formula; symmetry; method; remark; CBM effective mass [m₀]
ordered SnS1.75Se0.25; R3m, #160; MGGAC; -; 0.43
AlRhF6; R-3, #148; rev-vdW-DF2; doubtful; 5.96
RbK2NaI4; P2/m; HSE06; -; 0.33
InGaV2O8; C2/m; PBEsol; doubtful; 2.78
ScVO4; P2/c; r2SCAN; -; 3.38
Rb2OsO2F4; C2/m, #12; r2SCAN+D3(BJ)-ATM; -; 4.51
SnBiTe3; R-3; HSE06+D3(BJ); -; 0.09
Ag2SiS2Te; Imm2, #44; HSE06; doubtful; 0.19
MgPb2SnS4; C2/m, #12; LDA; doubtful: the gap is so narrow that the bands may be inverted; 0.24
Sr2CaMoO6; C2/m, #12; PBEsol; -; 0.98
KLa2TaS4O2; P-1, #2; r2SCAN; -; 0.77
CsScC2S6; R-3, #148; PBEsol; -; 0.69